First-principles data

## tetragonal LiInO2 (001), 9.5 Å film
PBEsol results
conduction band minimum below the vacuum level: 4.35 eV

## tetragonal CdPbO2 (P4mm, no. 99), nanosheet, 4 layers
PBE0@PBE results
remark: doubtful
conduction band minimum below the vacuum level: 2.16 eV

## SnGeO4 (I41md), (110) surface, 4.7 Å film
PBE+D3 results
conduction band minimum below the vacuum level: 6.11 eV

## K4ZnP2 (R-3m), (11-20) surface, 8.5 Å film
PBE results
conduction band minimum below the vacuum level: 2.50 eV

## monoclinic ordered SnSe0.25S0.75 (Pm, no. 6), nanosheet, 2 layers
PBEsol results
remark: doubtful
conduction band minimum below the vacuum level: 3.59 eV

## wurtzite InSb (10-10), 15.9 Å film
LDA results
conduction band minimum below the vacuum level: 4.39 eV
lab value: InSb (zincblende, F-43m): electron affinity 4.59 eV (298 K)

## BiSbTe3 (R3m), sheet, 1 layer
r2SCAN+rVV10 results
remark: doubtful
conduction band minimum below the vacuum level: 4.25 eV

## diamond cubic Sn (111), 3.8 Å film, hydrogen-capped
revPBE+D3(BJ) results
conduction band minimum below the vacuum level: 4.13 eV

## HgZnTe2 (R3m), (11-20) surface, 8.9 Å film
PBE+D3 results
conduction band minimum below the vacuum level: 3.91 eV

## trigonal Pb3SSeTe (11-20) (P3m1, no. 156), 6.6 Å film
HSE06 results
conduction band minimum below the vacuum level: 3.79 eV

## 2H-SiC (10-10), 8.0 Å film, hydrogen-capped
PBEsol results
conduction band minimum below the vacuum level: 2.11 eV

## antifluorite K2O (110), 6.7 Å film
r2SCAN+D3(BJ)-ATM results
conduction band minimum below the vacuum level: 1.24 eV

## α-MoO3 (Pnma), sheet, 1 layer
LDA results
conduction band minimum below the vacuum level: 7.12 eV
lab value: MoO3 (Pnma): electron affinity 6.4 eV

## ScGe2SbS5 (P3m1), sheet, 1 layer
LDA results
remark: doubtful
conduction band minimum below the vacuum level: 4.61 eV

## hexagonal BN (P-6m2, no. 187), nanosheet, 1 layer
revPBE results
conduction band minimum below the vacuum level: 1.10 eV
lab value: BN (cubic, F-43m): electron affinity -0.3 eV

## AlAs, thin (10-10)-oriented layer, about 14 Å thick, with P for the outermost As
HSE06@PBE results
conduction band minimum below the vacuum level: 3.61 eV

## orthorhombic ordered Mg0.25Zn0.75O (010) (Amm2, no. 38), 7.9 Å film
PBE results
conduction band minimum below the vacuum level: 5.79 eV

## rhombohedral ordered Sc0.5In0.5N (11-20) (R-3m, no. 166), 9.8 Å film
PBE results
conduction band minimum below the vacuum level: 3.73 eV

## diamond cubic Si (Fd-3m), (111) surface, 15.7 Å film, hydrogen-capped
PBEsol results
conduction band minimum below the vacuum level: 3.93 eV

## zinc-blende GaP (110), 3.9 Å film
PBEsol results
conduction band minimum below the vacuum level: 3.82 eV
lab value: electron affinity 3.45 eV (single crystal, (110) face, cleaved surface, approximate preliminary value, photoemission)

## trigonal HgCd2S2Se (11-20) (P3m1, no. 156), 6.3 Å film
HSE06+D3(BJ) results
conduction band minimum below the vacuum level: 3.97 eV

## TiS3 (P21/m), sheet, 2 layers
HSEsol results
conduction band minimum below the vacuum level: 4.80 eV

## orthorhombic BiSbS3 (Pnma, no. 62), nanosheet, 2 layers
PBE+D3(BJ) results
conduction band minimum below the vacuum level: 4.17 eV

## trigonal CaMg2Bi2 (11-20) (P-3m1, no. 164), 7.2 Å film
HSE06 results
conduction band minimum below the vacuum level: 3.67 eV

## In4Se3S (C2/m), sheet, 1 layer
PBE+D3(BJ) results
remark: doubtful
conduction band minimum below the vacuum level: 4.44 eV

## HfTiO4 (P21212), (010) surface, 10.1 Å film
rev-vdW-DF2 results
conduction band minimum below the vacuum level: 4.17 eV

## TlInS2-III (P63/mmc), (11-20) surface, 9.6 Å film
LDA results
conduction band minimum below the vacuum level: 4.22 eV

## hexagonal ScTlS2 (11-20) (P63/mmc, no. 194), 5.6 Å film
r2SCAN results
conduction band minimum below the vacuum level: 3.06 eV

## SnSiO4 (Cmmm), (010) surface, 12.9 Å film
PBE results
conduction band minimum below the vacuum level: 5.66 eV

## orthorhombic SnPtS4 (110) (Imma, no. 74), 7.6 Å film
PBE results
conduction band minimum below the vacuum level: 5.22 eV

## monoclinic AuAlAsBr (010) (Cc, no. 9), 9.1 Å film
PBEsol results
conduction band minimum below the vacuum level: 3.56 eV

## trigonal Sn4TeS3Se4 (P3m1, no. 156), nanosheet, 2 layers
r2SCAN+D3(BJ) results
remark: doubtful
conduction band minimum below the vacuum level: 5.26 eV